Simulation summary

Q: What does PBEsol ΔSCF on r2SCAN+rVV10 geometries give for a surface Ti atom (bonded to 5 O, and to N of the adsorbate; 0.7 Å below the adsorbate-free surface's top heavy atom) beside the adsorbed product of the step Hf(NMe2)3* → Hf(NMe2)2* + NMe2* (earlier: Hf(NMe2)4 dissociates at its bond to NMe2) on pristine anatase TiO2(101) (θ = 0.86 nm⁻²) (remark: its lab check passed, but had no case like this; its calibration, in a metal, may not carry over; the product may have lower forms; less sure, as electrons probably drifted into a level that the hole pulls down; less sure for a transition metal in a compound)?
A: The Ti 2p3/2 core-level binding energy (CLBE, from the surface's pre-adsorption vacuum level, aligned to one measured peak) is 462.52 eV.